Computed values

Compound & Space group & Case & Method & Remark & Onset of strong absorption (10 per μm) [eV] \\
\hline
Ag2AsOF5 & Imm2 & ε_biax = -1% in the (001) plane & DD-RSH-CAM & doubtful: the result may have an error that comes from the set-up or the analysis & 8.595 \\